Calculated properties

r²SCAN predicts that NbMnNiIr in Pmmm has a mean interband ε2 from 800 to 2500 nm of 31. r2SCAN+U predicts that ZnNiF<sub>4</sub> in C2/c has an electrons per atom (filled shells, Zn 3d) of 10, a band centre from the valence band top (filled shells, Zn 3d) of -3.16 eV, an electrons per atom (filled shells, Ni 3d) of 8.1, a band centre from the valence band top (filled shells, Ni 3d) of -1.58 eV, an electrons per atom (filled shells, F 2p) of 5.8 and a band centre from the valence band top (filled shells, F 2p) of -2.95 eV. r2SCAN+U predicts that PbFe2PaO8 in I-4m2 has a states at the Fermi level of 0.37 per eV per atom. r²SCAN gives CrRuPt<sub>2</sub> in P4/mmm a sizes of spin moments (with spin-orbit coupling, Cr) of 2.80 μB, a sizes of spin moments (with spin-orbit coupling, Ru) of 0.90 μB and a net spin moment (with spin-orbit coupling) of 1.65 μB per formula unit.